{"formula": "Na6AsBi", "sg": "P-6m2", "xc": "PBE+D3(BJ)", "remark": "without LO-TO splitting", "highest optical phonon frequency at Γ [1/cm]": 220}
{"formula": "Sn2GeMgO4", "case": "sheet, +0.8% uniaxial strain along a shortest lattice vector", "xc": "PET-OMAD-S (machine-learned potential)", "strain energy E_s [meV/atom]": 0.221, "uniaxial membrane stress (negative in compression) [N/m]": 0.255}
{"formula": "In4Se3S", "sg": "R3m", "xc": "r2SCAN+D3(BJ)", "electron effective mass [m_0]": 0.10}
{"formula": "Pb2SbVO6", "sg": "Amm2", "case": "under biaxial strain of +2.25% in the (100) plane", "xc": "DFT (PBE)", "lattice constant a [Å]": 7.590, "lattice constant b [Å]": 6.377, "density [g/cm^3]": 5.643, "nearest-neighbor distance averaged over all atoms [Å]": 1.939, "shortest bond length from V to its first coordination sphere [Å]": 1.701, "longest V bond length in the first coordination shell [Å]": 1.767}
{"formula": "Ge3SiC2", "sg": "P3m1", "case": "at 8 GPa", "xc": "revTPSS", "average DOS within approximately ±0.2 eV of the Fermi level [states/eV per atom]": 0.231}
{"formula": "Cu3Sn", "sg": "P6_3/mmc", "xc": "r2SCAN meta-GGA", "remark": "doubtful: the k-mesh, or the interpolation on it, may be too coarse", "cell length c [Å]": 4.238}
{"formula": "germanane (germanium monohydride)", "sg": "P-3m1", "xc": "DFT-LDA", "calculated electronic band gap [eV]": 0.85}
{"formula": "InScZnO4", "sg": "R3m", "xc": "SevenNet-l3i5 (machine-learned potential)", "modulus of rigidity (Hill average) [GPa]": 50.38, "aggregate Young's modulus Y (VRH) [GPa]": 134.9, "elastic stiffness constant C11 [GPa]": 222.3, "elastic stiffness constant C12 [GPa]": 132.9, "elastic stiffness constant C13 [GPa]": 86.11, "elastic stiffness constant C33 [GPa]": 209.4}
{"formula": "SnSiC2", "sg": "P3m1", "case": "-2.25% biaxial strain in the (0001) plane", "xc": "MACE-MPA-0 (machine-learned potential)", "strain energy E_s [meV/atom]": 14.08, "average in-plane stress (σ_xx + σ_yy)/2 (tensile > 0) [GPa]": -7.470}
{"formula": "TiMoN2", "sg": "P3m1", "xc": "PET-OMat-S (machine-learned potential)", "modulus of rigidity (Hill average) [GPa]": 176.4, "aggregate Young's modulus Y (VRH) [GPa]": 441.3, "elastic stiffness constant C11 [GPa]": 469.2, "elastic stiffness constant C12 [GPa]": 150.3, "elastic stiffness constant C13 [GPa]": 211.0, "elastic stiffness constant C33 [GPa]": 622.6}
{"formula": "In2AsSb", "sg": "P-4m2", "xc": "DFT (PBEsol)", "average DOS within approximately ±0.2 eV of the Fermi level [states/eV per atom]": 0.407, "⟨v_F⟩ [10⁵ m/s]": 9.610}
{"formula": "MgGe2ZrO5", "sg": "P3m1", "case": "under biaxial strain of -0.75% in the (0001) plane", "xc": "r2SCAN+rVV10", "calculated minimum direct energy gap [eV]": 1.471}